Crystal, Space group, expt., Method, B_0 [GPa]
magnesite (MgCO3), R-3c, "bulk modulus 111 GPa (magnesite, single crystal, K0' = 4, high-pressure X-ray diffraction)", "r²SCAN0, Reuss's bound, as under hydrostatic pressure", 119